C$_6$H$_{12}$Ga$_4$O$_{18}$P$_6$(010) (P$\bar{1}$), terminated by Ga over O, from the bulk band edges by r2SCAN+rVV10 -> ionization energy 7.8 eV
TbH2Br (R-3m), (0001) surface, ending in Br over Tb, from the bulk band edges by r2SCAN+rVV10 (remark: 4f levels left out) -> ionization energy 5.4 eV
PtP$_2$O$_6$F$_2$(01$\bar{1}$3) (P$\bar{3}$), terminated by F over a half layer of O, P, O, O, F, Pt and O, from the bulk band edges by r2SCAN+rVV10 -> ionization energy 8.0 eV
ScAsS$_3$(103) (Pnma), terminated by S over As, S, 2 S, S, ScS and ScAs, from the bulk band edges by HSE06 -> ionization energy 6.2 eV